* reaction Ru(Me-amd)(CO)* → Ru(CO)* + Me-amd* on Ru(0001) precovered with 9.8 O per nm², 1.02 nm² cell, Me-amd: N,N'-dimethylacetamidinate: harmonic transition-state theory on optB88-vdW//rev-vdW-DF2 (remark: the same calculation in rev-vdW-DF2 missed its lab check on clean surfaces' barriers; DFT didn't follow the whole path) log10 k_f(200 °C) in s⁻¹ -1.7, log10 k_f(300 °C) in s⁻¹ 0.4, log10 k_f(400 °C) in s⁻¹ 1.9, log10 k_b (s⁻¹ per site, unit coverages) at 300 °C 4.0
* Al(CH3CH(CH2)CH3)Cl* decomposition to AlCl* and CH3CH(CH2)CH3* on the Al termination of Al3Ti(110): harmonic transition-state theory on rev-vdW-DF2 (remark: this method missed its lab check on barriers) log10 k_f(200 °C) in s⁻¹ 8.1, log10 k_f(300 °C) in s⁻¹ 8.9, log10 k_f(400 °C) in s⁻¹ 9.4, log10 k_b (s⁻¹ per site, unit coverages) at 300 °C 12.6